We ran G0W0@ωB97X-D3(BJ)//ωB97X-D3(BJ) on gaseous ZrCl3(Me-amd) (name: trichloro(N,N'-dimethylacetamidinato)zirconium) (remark: not checked against measurements) and found that its binding energy of occupied level 19 (counted from the highest, with levels of like energy grouped) is 23.8 eV, its binding energy of occupied level 20 (counted from the highest, with levels of like energy grouped) is 23.8 eV, its binding energy of occupied level 21 (counted from the highest, with levels of like energy grouped) is 24.0 eV, its binding energy of occupied level 22 (counted from the highest, with levels of like energy grouped) is 24.4 eV, its binding energy of occupied level 23 (counted from the highest, with levels of like energy grouped) is 27.4 eV and its binding energy of occupied level 24 (counted from the highest, with levels of like energy grouped) is 30.0 eV.
When interstitial Mo in Ta2AlC (P63/mmc) is calculated with DFT-r2SCAN, the magnetic moment of Mo is 0 μB, the relaxation volume is 14.9 Å³, the shortest Mo-Al distance is 2.36 Å and the shortest Mo-Ta distance is 2.66 Å.
When CHOH adsorbed on Rh(111) precovered with 1.9 acac per nm² (1.57 nm² cell, acac: acetylacetonate) is calculated with r2SCAN+rVV10//rev-vdW-DF2 (remark: the same calculation in rev-vdW-DF2 missed its lab check on clean surfaces; the slab's lower magnetic state isn't used; the clean surface's cell may differ in width), the change in adsorption energy from the clean surface (positive if weaker) is -0.13 eV.
We ran RPBE on Cl diffusion along the coherent interface of Rh(111) with Ru(0001) (domain matching at 1:1 surface unit cells, 0° twist, Ru carrying strains of -0.6% and -0.6%) (remark: the same calculation in r2SCAN missed its lab check; an idealized interface) and found that its migration barrier of the pair of substitutional Cl and a vacancy on Rh sites (along [-101]) is 2.08 eV, its migration barrier of the pair of substitutional Cl and a vacancy on Rh sites (along [1-21]) is 2.08 eV, its migration barrier of the Cl interstitial or interstitialcy (along [-101]) is 1.13 eV and its migration barrier of the Cl interstitial or interstitialcy (along [1-21]) is 1.13 eV.
We ran r2SCAN with a full core hole on an O atom (of a hydroxyl; neighbours Zn at 1.96 Å (which has 4 O), Zn at 2.00 Å (4 O), Zn at 2.21 Å (4 O); H at 0.979 Å; 0.98 Å from the defect) at interstitial H (charge +1; as a hydroxyl; nearest metals Zn at 2.4 Å, Zn at 2.4 Å, Zn at 2.6 Å, Ga at 2.8 Å and Zn at 2.8 Å) in amorphous In-Ga-Zn oxide (In:Ga:Zn = 1:3:6) (remark: such values missed their lab check; a learned potential made the glass; includes a lasting rearrangement of the glass) and found that its shift of the onset of the O K-edge absorption (relative to the same atom without the defect) is 2.26 eV and its shift of the centroid of the O K-edge absorption (relative to the same atom without the defect) is 0.59 eV.
When the gas-phase dissociation BPhCl2⁻ → BPhCl + Cl⁻ is calculated with ωB97M-V//ωB97X-D3(BJ) (remark: not checked against measurements), the dissociation energy at 0 K is 2.45 eV.
When (Ba, Mo):ZrO2, antipolar orthorhombic Pbca, Ba/(all cations) = 3.12%, Mo/(all cations) = 3.12% (cell and ions relaxed to zero stress, single Zr30BaMoO64 SQS cell) is calculated with DFT-PBEsol (remark: not checked against measurements), the energy relative to the polar Pca21 phase is -14.5 meV per formula unit.
When a polar Pca2_1 Hf0.5Zr0.5O2(001) slab between the O faces of two RuO2(100) electrodes shorted together (8 cation planes thick, ordered alloy, rutile RuO2 strained to fit the film, abrupt single-domain model, polarization counted from cubic fluorite, with 1/2 O added for each outermost cation at its top interface, polarized toward the top interface) is calculated with r2SCAN+rVV10 (remark: not checked against measurements), the out-of-plane zero-field polarization of the structure in the film's middle (counted from cubic fluorite) is 58.4 μC/cm², the electric displacement field in the film's middle is 59.6 μC/cm², the out-of-plane strain in the film's middle (relative to the bulk at the same in-plane lattice) is -0.5 % and the mean out-of-plane polar cation-anion offset in the bulk is 0.29 Å.
We ran DFT-r2SCAN on polar orthorhombic (Pca21) ZrO2 with Ge on 3.12% of the cation sites and Ce on 3.12% of the cation sites (stress-free, one quasi-random Zr30GeCeO64 cell, uniform polarization reversal with oxygen crossing the cation planes, through Pbcm) (remark: the same calculation in r2SCAN+rVV10 missed its lab check; real films switch at far lower fields) and found that its intrinsic coercive field from the path's steepest slope (forward) is 15.1 MV/cm and its intrinsic coercive field from the path's steepest slope (backward) is 15.3 MV/cm.
We ran DFT-HSE06 on substitutional potassium on the molybdenum site (K_{Mo}) in hexagonal MoTe2 (remark: a charge may not be stable; a further charge may be stable) and found that its lowest stable charge is -2 e.
We ran r2SCAN+rVV10 on the reaction Sn-O-H* + Sn(NMe2)4 → Sn-O-Sn(NMe2)3* + HNMe2 (next cycle's ligand exchange; following O-H* + SnCl4 → O-SnCl3* + HCl and then O-SnCl3* + H2O → O-SnCl2(OH)* + HCl and then O-SnCl2(OH)* + H2O → O-SnCl(OH)2* + HCl and then O-SnCl(OH)2* + H2O → O-Sn(OH)3* + HCl; the grafted Sn is bonded to one O and one OH of the surface) on α-cristobalite SiO2(101) surface with 4.9 single silanol groups/nm² (A_cell = 1.63 nm²) (remark: the starting surface has a lower form) and found that its H-N distance at the transition state (a bond that the reaction forms) is 1.42 Å, its Sn-O distance at the transition state (a bond that the reaction forms) is 2.40 Å, its O-H distance at the transition state (a bond that the reaction breaks) is 1.13 Å, its Sn-N distance at the transition state (a bond that the reaction breaks) is 2.15 Å and its lower bound on the transition state's imaginary frequency is 600 cm-1.
We ran HSE06 on r2SCAN+rVV10 geometries on Al0.75Sc0.25N in the NaCl (B1) structure containing 4.17% calcium and 4.17% silicon on the metal sites (cell and ions relaxed to zero stress, single Al32Sc12Si2Ca2N48 SQS cell) (remark: not checked against measurements) and found that its highest filled level relative to the wurtzite phase's (aligned at the anions) is 1.04 eV and its lowest empty level relative to the wurtzite phase's (aligned at the anions) is -0.59 eV.
We ran PBE0-D3(BJ)//ωB97X-D3(BJ) on the gas-phase ligand exchange Ru(C2H5)Cp(CO)2 + GeH4 → RuHCp(CO)2 + GeH3CH2CH3 (remark: not checked against measurements) and found that its reaction enthalpy at 298 K is -51.7 kJ/mol.
We ran rev-vdW-DF2 on an ordered monolayer of the amine C18H39N (R-NH2 → RNH2*, R = octadecyl) on clean rutile GeO2 (110) surface (2.8 molecules per square nanometre, with 1 in the computational cell) (remark: this kind of calculation missed its lab check; sensitive to the slab's thickness; such changes were mostly too negative) and found that its change in work function on coating (the step in the vacuum level, with no band bending) is -2.76 eV.
We ran r2SCAN-D4/SMD//B3LYP-D4 with 12 explicit outer waters on the aqueous-phase conversion of [Te(C4H3O6)(OH)4]⁻ to [Te(C4H2O6)(OH)4]²⁻ with release of H⁺ (ligand, in any protonation state: L-tartrate) (remark: the same calculation in ωB97M-V/SMD missed its lab check; the method's mean absolute error on like measurements is 2.6 log units) and found that its pKa at 25 °C is 0.0.
We ran ωB97M-V//r2SCAN+rVV10 on bare 4H-SiC(11-20) with adsorbed BCl3 (non-dissociative adsorption, θ = 0.93 nm⁻²) (remark: the same calculation in r2SCAN+rVV10 missed its lab check; at best metastable, as a reacted form is lower in r2SCAN+rVV10) and found that its adsorption energy (negative if bound) is -3.31 eV.
When an N atom (bonded to 2 C and Hf, and to Al of the surface; one of 3 alike) of intact adsorbed Hf(NMe2)4 on bare, unpassivated (10-10) AlN (adsorbate coverage of 0.59 per nm²) is calculated with HSE06 ΔSCF on r2SCAN+rVV10 geometries (remark: not checked against measurements; partly dissociated, with a bond stretched by over 18%), the core-level N 1s binding-energy shift (relative to N bonded to 2 C and Hf in gaseous Hf(NMe2)4) is 0.59 eV.
When N on O's site next to Na on Mg's site in MgO (Fm-3m) (charge 0, spin 1, about C2v symmetry, nucleus: N with 5 Mg at 2.19 to 2.22 Å and 1 Na at 2.24 Å, part of the defect and with the most spin) is calculated with DFT-HSE06, the isotropic ¹⁴N hyperfine coupling a is 9.47 MHz, the axial ¹⁴N hyperfine coupling b (A∥ = a + 2b) is -19.5 MHz, the quadrupole coupling eQVzz/h of ¹⁴N is -7.33 MHz, the field-gradient asymmetry η is 0.02, the net spin on the atom (in its Voronoi cell) is 1.583 electrons and the net s spin on the atom (in its PAW sphere) is 0.028 electrons.
When the aluminum–vacancy complex (Al_{Zr}–V_{O}) in m-ZrO2 (charge 0, spin 1/2, on the O site with 3 Zr at a mean 2.09 Å, about C1 symmetry, nucleus: O with 3 Zr at 2.05 to 2.15 Å, 4.55 Å from the atom with the most spin) is calculated with DFT-HSE06, the isotropic ¹⁷O hyperfine coupling a is -6.06 MHz, the axial ¹⁷O hyperfine coupling b (A∥ = a + 2b) is -3.51 MHz, the quadrupole coupling eQVzz/h of ¹⁷O is 1.90 MHz, the field-gradient asymmetry η is 0.23, the net spin on the atom (in its Voronoi cell) is 0.048 electrons and the net s spin on the atom (in its PAW sphere) is 0.001 electrons.
When the Si impurity on the (111) surface of Ir (Fm-3m) (Si adatom attached to the close-packed B-type step (triangular microfacet) of unreconstructed vicinal (332), terrace width 12.5 Å, one Si per 8.1 Å of step) is calculated with DFT-PBEsol (remark: converged only to about 0.04 eV), the change in the work function from the clean surface's is -0.02 eV.
We ran RPBE on rescaled rev-vdW-DF2 geometries on subsurface interstitial O under the N-terminated ε-TaN(10-11) surface (1.2 O atoms/nm², lowest-energy site 2.15–4.3 Å below the surface) (remark: the same calculation in rev-vdW-DF2 missed its lab check on pure metals) and found that its absorption energy (O taken from gaseous H2O minus H2, negative if exothermic) is 0.69 eV and its energy relative to O on the surface is 2.66 eV.
We ran r2SCAN+rVV10 on the etch step (*N)2(*NH)SiCl + HF(g) → (*N)2(*NH)SiF + HCl(g) (HF replacing Cl) on β-Si3N4(0001) with 6.0 NH2 and 6.0 NH per nm² (1.50 nm² cell) (remark: not checked against measurements) and found that its adsorption energy before reaction (negative if bound) is -0.82 eV.
When an O atom (bonded to P of the surface) of reacted N2O (split into N2 (with no bond to the surface) and O (on P)) on bare, unpassivated (110) InP (adsorbate coverage of 0.68 per nm²) is calculated with r2SCAN on r2SCAN+rVV10 geometries (remark: other products may be lower), the Bader charge of O (ground state) is -1.40 e, the Bader charge of O (with the core hole, counting its charge) is -0.85 e and the adsorbate's gain of Bader electrons with the core hole (which overstates the charge transfer) is 0.43.
We ran DFT-r2SCAN on Al2O3/In0.5Ga0.5As(110) interface with a nearby arsenic vacancy (depth 7.1 Å into In0.5Ga0.5As from interface 1 (top In0.5Ga0.5As(110)/Al2O3 interface), bonded to 2 Ga and 2 In) (remark: one site in one model; includes a wider rearrangement of the stack; the same calculation in HSE06 missed its lab check) and found that its effective correlation energy U (charge -1) is 0.59 eV and its effective correlation energy U (charge -2) is -0.06 eV.